Calculated properties

Compound, Space group, Theory, Bulk elastic modulus [GPa]
AuTaS2, P63/mmc, r2SCAN, 122
Ca3Ni2Zn2As4, No. 164, r2SCAN, 74
Ag5Sn, No. 5, r2SCAN, 94
Rh2PdZn9, No. 123, r2SCAN, 143